Calculated properties

When Al(CH$_3$)Cl(ads) → Al(CH$_3$)(ads) + Cl(ads) on Al-terminated θ-phase CuAl$_2$(001) is calculated with rev-vdW-DF2 (remark: this method missed its lab check), the activation barrier relative to the adsorbed reactant is 0.43 eV.